First-principles data

trigonal CdI6InRb (No. 149) by r²SCAN+D3(BJ)-ATM (remark: without LO-TO splitting) -> highest zone-center phonon 148 cm⁻¹
orthorhombic AsOS2Sb (No. 36) by DSH -> computed band gap 1.54 eV